The (010) surface of Mg8Ag2In in Imm2 (14.2 Å film) was studied in HISS (remark: doubtful: it includes the strain energy of another functional's geometry), where its surface energy γ equals 0.8 J m-2.